crystal; space group; functional; remark; result
intermetallic Au₃Al; C2/m; r2SCAN; -; "plasma frequency 7.18 eV; rms Fermi velocity 11.4 ×10⁵ m/s; resistivity times mean free path 11.5 ×10⁻¹⁶ Ω m²; lowest plasma frequency 6.34 eV; highest plasma frequency 7.99 eV; resistivity times mean free path along best axis 9.97 ×10⁻¹⁶ Ω m²"
Rb₂AgSbS₄; P2₁/c; r2SCAN+rVV10; -; "field gradient Vzz (Ag) 5.67 ×10²¹ V/m²; field gradient's asymmetry (Ag) 0.23; field gradient Vzz (Sb) 3.28 ×10²¹ V/m²; field gradient's asymmetry (Sb) 0.70; quadrupole coupling size (Sb) 43.1 MHz; highest NQR line (Sb) 12.0 MHz"
LaRu₂As₂ (lanthanum ruthenium arsenide); P4/nmm; r2SCAN; -; "reflectance (450 nm) 39 %; reflectance (550 nm) 50 %; reflectance (633 nm) 51 %; reflectance (650 nm) 51 %"
Mn₄AuGaN₂ (manganese gold gallium nitride); P-6m2; r2SCAN; -; calculated band gap 0.0 eV
La2YGaC; P4/mmm; r2SCAN; -; mean interband ε2 from 800 to 2500 nm 24
Cs2Sc2USe6; C2/m; r2SCAN+rVV10; -; formation energy -1.8 eV per atom
intermetallic Zn₄Ga₄Al₃; P-1; r2SCAN; -; states at the Fermi level 0.32 per eV per atom
intermetallic Ag₅Zn; P4/mmm; r2SCAN; metallic, and in good metals electrons carry most of the heat; "electronic thermal conductivity by Wiedemann Franz at 300 K 220 W/(m K); bulk over shear modulus 3.63; longitudinal sound speed 3.78 km/s; transverse sound speed 1.70 km/s; mean sound speed 1.92 km/s; Debye temperature 223 K; minimum lattice thermal conductivity 0.61 W/(m K)"